Simulation summary

At the r2SCAN-D4//ωB97X-D3(BJ) level, the protonolysis reaction WBr5(g) + HCOOH(g) → W(HCOO)Br4(g) + HBr(g) (remark: the same calculation in ωB97M-V missed its lab check on activation energies; strong spin-orbit coupling is left out) shows an activation enthalpy at 298 K (from separated reactants, doublet path) of 6.7 kJ/mol.